Simulation summary

K4Pb2P2BrCl in Immm by DFT-PBE (remark: doubtful: the k-mesh, or the interpolation on it, may be too coarse) => calculated density 3.485 g/cc, avg. NN distance rNN 2.904 Å, lattice parameter c 10.52 Å
K12C2TeSe in P2/m by DFT-PBEsol => calculated density 1.647 g/cc, avg. NN distance rNN 3.049 Å, a-axis lattice constant 9.394 Å, length of lattice vector b 5.383 Å, interaxial angle β in the conventional cell 102.2 °, mean nearest-neighbour (NN) distance of selenium for a coordination number of 6 3.245 Å
K4AgAuP2 in C2/m by DFT-PBEsol => calculated density 3.983 g/cc, avg. NN distance rNN 2.852 Å, a-axis lattice constant 7.515 Å, length of lattice vector b 9.748 Å, lattice parameter c 5.955 Å, interaxial angle β in the conventional cell 90.44 °
Mg3ZnTe4 in P6_3mc by DFT-PBE => calculated density 4.051 g/cc, avg. NN distance rNN 2.732 Å, a-axis lattice constant 9.093 Å, lattice parameter c 7.428 Å, mean nearest-neighbour (NN) distance of magnesium for a coordination number of 4 2.816 Å, mean nearest-neighbour (NN) distance of zinc for a coordination number of 4 2.695 Å